First-principles data

With r2SCAN+U+rVV10, we obtain for the (001) surface plane of CoNi₂NaO₆ (P2/m) (spin polarisation off) (remark: may be polar) a surface energy of 0.48 J/m^2.

Calculations on the (001) surface plane of ZnCd₂MgO₄ (Imma) with DFT-r2SCAN yield a surface energy of 0.79 J/m^2.

With r2SCAN+rVV10, we obtain for the (100) surface of Cu2MgI4 (I-42m) a surface energy of 0.24 J/m^2.

Calculations on the (201) surface plane of Sr₃Li₄Si₂N₆ (C2/m) with DFT-r2SCAN yield a surface energy of 0.52 J/m^2.

With DFT-r2SCAN, we obtain for the (001) surface plane of Al₅Ti₂Ge (Cmmm) a surface energy of 1.54 J/m^2.

Calculations on the (102) surface of MgCdTe2 (I-42d) with r2SCAN+rVV10 yield a surface energy of 0.42 J/m^2.

With DFT-r2SCAN, we obtain for the (111) surface of C15 LaNi2 (Fd-3m) (no spin) a surface energy of 1.08 J/m^2.

Calculations on the (101) surface plane of YNa₃I₂Br₄ (P2₁/c) with DFT-r2SCAN yield a surface energy of 0.16 J/m^2.

With DFT-r2SCAN, we obtain for the (101̄0) surface plane of PdFeP (P6̄2m) a surface energy of 1.30 J/m^2.

Calculations on the (112̄0) surface plane of Cr₃Al₂CuS₈ (R3m) with DFT-r2SCAN yield a surface energy of 0.86 J/m^2.

Calculations on the (110) surface plane of Ba₂TlF₅ (Cm) with r2SCAN+rVV10 yield a surface energy of 0.47 J/m^2.

With DFT-r2SCAN, we obtain for the (301) surface plane of IrZr₂ (I4/mcm) a surface energy of 2.04 J/m^2.